Simulation summary

Task: estimate the r2SCAN result for rhombohedral Sc2InS (R-3m).
Answer: surface energy of the most stable facet and termination 0.82 J/m2 and work function of the most stable termination of the lowest-energy surface 3.37 eV

Q: What does r2SCAN give for cubic Sr7AgPd24O32 (Im-3)?
A: The compression modulus is 175 GPa.

Task: estimate the r2SCAN+D4 result for trigonal PtSeS (P3m1).
Answer: mass per unit volume 8.43 g/cm3 and signed distance to the hull of all other phases (positive above) 11 meV per atom

As measured, Ba2MgSi2O7 (phase not stated) has a band gap of 7.44 eV (approximate, host of Eu-doped phosphor, photoluminescence excitation).
Q: What does HSE06 give for tetragonal barium magnesium disilicate?
A: The computed VBM–CBM gap is 6.27 eV.

Q: What does r2SCAN+rVV10 give for Tl2Zr3Te6 (C2/m)?
A: The volume per atom is 32.2 Å³/atom.

Q: What does an optimally tuned hybrid with spin-orbit coupling give for Cu2ZnSiSe2S2 (C2)?
A: The computed VBM–CBM gap is 2.28 eV.

Task: estimate the r2SCAN result for monoclinic Fe3CoNi6 (P21/m).
Answer: max. atomic moment 3.10 Bohr magnetons, magnetization 1.59 T, magnitude of the spin polarisation P at the Fermi energy 57 % and energetic preference for ferromagnetism over the lowest-lying alternative ordering 63 meV per magnetic atom

Task: estimate the r2SCAN+rVV10 result for TlGe3SbTe5 (R3m).
Answer: mass per unit volume 6.69 g/cm3, signed distance to the hull of all other phases (positive above) 26 meV per atom and atomization energy per atom 3.10 eV per atom

Q: What does r2SCAN give for the (001) face of tetragonal Ba3Nb5O15 (P4/mbm)?
A: The surface formation energy is 1.04 J/m2.

Task: estimate the r2SCAN+rVV10 result for the neutral V_Zn defect in tetragonal Zn2SiSe4 (I-4) (in the zinc-rich limit).
Answer: defect formation energy 3.01 eV

Q: What does HSE06 give for orthorhombic LuGaO3?
A: The ΔH_f is -2.80 eV per atom.

Q: What does HSE06 give for Mg4HgS5 (Cmc21)?
A: The computed min. direct gap is 3.33 eV and the computed band gap with SOC is 3.31 eV.

Task: estimate the r2SCAN+D4 result for rhombohedral YInSe3 (R3m).
Answer: magnetization M 0.00 μ_B/atom

Q: What does LDA give for the (112) face of orthorhombic ThWSi2 (Pnma)?
A: The surface formation energy is 1.80 J/m2.

Task: estimate the r2SCAN result for the (130) surface of Ti4BN2 (Cmcm).
Answer: r2SCAN E_ads(H2, molecular) -0.31 eV

Q: What does r2SCAN give for monoclinic Ta2Ni7 (C2/m)?
A: The volume per atom is 11.8 Å³/atom.